the study of doping limits (r2SCAN, against HSE06's band edges) gives MgZrN2 [I4_1/amd, tetragonal] a n-type doping limit below the conduction-band bottom of -0.59 eV and a p-type doping limit above the valence-band top of 1.24 eV.

r²SCAN gives the Zn2InGaO5(11-20) surface [P6_3/mmc, hexagonal] (on: cation) an adsorption energy of CO on a metal or metalloid ion of -0.47 eV, an adsorption energy of H2O on a metal or metalloid ion of -1.37 eV and an adsorption energy of CO on a metal or metalloid ion less that of H2O of 0.90 eV.

r²SCAN gives LiPd6Zn2 [P4_2/mnm, tetragonal] a bulk modulus of 150 GPa.

r²SCAN gives TcIr2 [Cmcm] a formation energy of -0.2 eV/atom.

r²SCAN predicts that V36Rh17C18Sb [P-6m2, hexagonal] has a calculated band gap of 0.0 eV.

r2SCAN+rVV10 predicts that the Heusler Ni2NbGa(331) surface [Fm-3m, cubic] (NM calculation) has a work function of 4.7 eV.

PBE0 predicts that ScGaO3 [C2/m, monoclinic] has a net magnetic moment of 0.0 μB/atom.

r²SCAN gives La5PTe4 [I4/mmm, tetragonal] (face: (0 0 1)) a mean surface energy of the equilibrium shape of 0.40 J/m², a share of the equilibrium shape on its main form of face of 59 %, a flatness of the equilibrium shape of 1.41, an elongation of the equilibrium shape of 1, a sphericity of the equilibrium shape of 0.80 and a formation energy of a 5 nm particle of -1.710 eV per atom.